{"compound": "corundum (alumina)", "system": "Cd atom occupying an Al lattice site (CdAl), charge 0, spin 1/2, about C1 symmetry, nucleus: O with 3 Al at 1.81 to 1.92 Å and 1 Cd at 2.05 Å, 2.81 Å from the atom with the most spin", "method": "PBEsol on HSE06 geometries", "isotropic ¹⁷O hyperfine coupling a [MHz]": -4.08, "axial ¹⁷O hyperfine coupling b (A∥ = a + 2b) [MHz]": -10.7, "quadrupole coupling eQVzz/h of ¹⁷O [MHz]": 2.09, "net spin on the atom (in its Voronoi cell) [electrons]": 0.064}